According to DFT (PBEsol), CsAgRuBrCl5 (P1) has a max. atomic spin moment m_s of 1.192 Bohr magnetons and a CsAgRuCl6–CsAgRuBr6 mixing energy (P312 endmembers as reference) of -0.903 meV per atom.

At the HISS+SOC level, a (100)-oriented surface of barium magnesium silver germanide (BaMgAgGe2) (I-4m2) (9.0-Å-thick slab) shows a work function Φ of 3.37 eV.

According to DFT (PBEsol), N at the O position (N_O) (next to 1 P) in Y2VPO8 (I-4m2) (1 out of 24) has a ΔE_sub of 5.21 eV.

According to r2SCAN meta-GGA, MgGe2SnSe4 (Cmmm) has a lattice parameter a of 8.087 Å, a b lattice parameter of 11.41 Å, a lattice parameter c of 4.025 Å, a theoretical density of 5.404 g/cm^3, an average nearest-neighbor distance ⟨d_NN⟩ of 2.799 Å and a mean nearest-neighbour (NN) distance of germanium for a coordination number of 6 of 2.855 Å.

According to HSE06 hybrid DFT, barium hafnium selenide (Ba2HfSe4) (I4/mmm) has a calculated min. direct gap of 1.381 eV.

According to PET-OMat-S (machine-learned potential), a neutral As-site vacancy (V_As) (site 1 of 3) in Ga3NAs2 (Pmm2) (supercell size: 24 atoms, reference: pure elements) has an E_f of 1.95 eV.

According to PBEsol+DMFT, a (110)-oriented surface of cesium thallium manganese chloride (Cs2TlMnCl6) (Fm-3m) (7.5-Å-thick slab) has a calculated E_g of 0.67 eV.

At the DFT (PBEsol) level, O substituting for F (site 4 of 6) in InCrBF6 (P1) (8.33% O) shows a total spin magnetic moment of the cell of 7 Bohr magnetons and a max. atomic spin moment m_s of 2.842 Bohr magnetons.

At the r2SCAN meta-GGA level, CaNiSi2 (Cmcm) shows a heat of formation of -0.61 eV atom⁻¹.

At the HSE06 hybrid DFT level, MgVRuCo intermetallic (F-43m) (remark: doubtful: the average over energy may be far from the value at the Fermi level itself, and can even change the other way) shows a density of states within about 0.4 eV of the Fermi energy of 0.300 states/eV per atom.

At the DFT (PBEsol) level, the (11-20) surface of Ni2AgAl3 (P3m1) (5.6 Å film) shows a surface energy σ of 1.52 J/m^2.

According to MACE-MPA-0 (machine-learned potential), titanium nickel phosphide (Ti2NiP) (P2_1/m) has an incompressibility of 155 GPa.